DFT results

When a freestanding sheet of Br7 I1 Mg4 is calculated with SevenNet-l3i5 (machine-learned potential) (remark: doubtful: the cell and its end members may not have kept one structure), the mixing enthalpy ΔH$_{mix}$ with respect to MgI$_2$ and MgBr$_2$ in the same 2D structure is 6.274 meV per atom.